DFT results

[the study of doping limits (r2SCAN+rVV10, against HSE06's band edges)] cubic yttrium indium nitride YIn15N16 in I-43m, No. 217: p-type doping limit relative to the valence band maximum = 0.15 eV, CBM energy minus n-type Fermi-level pinning energy = -2.74 eV
[r2SCAN+rVV10] trigonal sodium bismuth telluride Na5Bi6Te12 in P-3m1, No. 164: enthalpy of formation = -0.56 eV/atom
[DFT (r2SCAN)] rhombohedral calcium magnesium oxide CaMgO2 in R-3m, No. 166: mass per unit volume = 3.50 g/cm³, signed distance to the hull of all other phases (positive above) = 96 meV atom⁻¹, E_coh per atom = 5.37 eV/atom
[r2SCANh] Bi12In19IrO48 in P-1: magnetic moment per atom = 0.00 μ_B/atom
[DFT (r2SCAN)] rhombohedral Sc3Zr5Ga2C5Br in R3m, No. 160: volume = 16.0 Å3/atom
[DFT (r2SCAN)] trigonal yttrium bismuth iridium oxide Y5Bi18IrO36 in P-3, No. 147: bulk elastic modulus = 61 GPa
[DFT (r2SCAN)] rhombohedral Ho3Pt2 intermetallic in R-3, No. 148: rigidity modulus = 13 GPa, elastic modulus (E) = 36 GPa
[DFT (r2SCAN)] orthorhombic bismuth ruthenium sulfide BiRuS in Pbca, No. 61, (111) face: specific surface energy = 1.09 J/m²
[DFT (r2SCAN)] orthorhombic RbHfAsSe in Pmmn, No. 59: enthalpy of formation = -1.27 eV/atom
[DFT (r2SCAN)] rhombohedral CoBO3 in R-3c, No. 167, (10-17) face, spin-unpolarized (remark: may be polar): specific surface energy = 1.91 J/m²
[DFT (r2SCAN)] tetragonal FePt2Zn intermetallic in I4/mmm, No. 139: rigidity modulus = 86 GPa, elastic modulus (E) = 227 GPa
[r2SCAN+rVV10] Cu7S in P4/nmm: volume = 12.7 Å3/atom
[DFT (r2SCAN)] orthorhombic iron nickel boride FeNiB2 in Pmmn, No. 59: mass per unit volume = 7.12 g/cm³, signed distance to the hull of all other phases (positive above) = -4 meV atom⁻¹, E_coh per atom = 5.69 eV/atom, D(EF) = 0.21 per eV per atom
[DFT (r2SCAN)] trigonal NaHf6TaC6Bi2 in P-3m1, No. 164: theoretical band gap Eg = 0.00 eV
[DFT (r2SCAN)] trigonal palladium telluride Pd5Te6 in P-31m, No. 162: magnetic moment per atom = 0.00 μ_B/atom
[DFT (r2SCAN)] monoclinic BaBiO2(NO3) in Cm, No. 8: enthalpy of formation = -1.49 eV/atom
[RPBE] rhombohedral magnesium hafnium zirconium nitride MgHfZr4N6 in R-3m, No. 166, (10-14) face: DFT (RPBE) adsorption energy for H* = -0.85 eV
[r2SCAN+rVV10] rhombohedral KSc2Zr2C3Cl2 in R-3m, No. 166: volume = 16.1 Å3/atom
[DFT (r2SCAN)] rhombohedral rubidium hafnium nitride RbHf3N4 in R-3m, No. 166: rigidity modulus = 100 GPa, elastic modulus (E) = 249 GPa
[DFT (r2SCAN)] tetragonal Pt9ZnAl17 intermetallic in I-4m2, No. 119, (411) face: specific surface energy = 1.45 J/m²
[DFT (r2SCAN)] monoclinic yttrium gallium telluride Y4GaTe3 in P2/c, No. 13, (10-1) face (remark: on (10−1), with the saddle 0.13 eV below the gas): NH3 dissociation barrier starting from the gas-phase molecule at the r2SCAN level = 0.00 eV
[DFT (r2SCAN)] ZrPtIn in P-62c: enthalpy of formation = -0.93 eV/atom
[DFT-PBEsol] rhombohedral LiZr2TaC2O2 in R-3m, No. 166: bulk elastic modulus = 167 GPa
[hybrid DFT (HSE06)] triclinic NbSbO5 in P-1, No. 2: theoretical smallest direct band-gap energy Eg,dir = 4.28 eV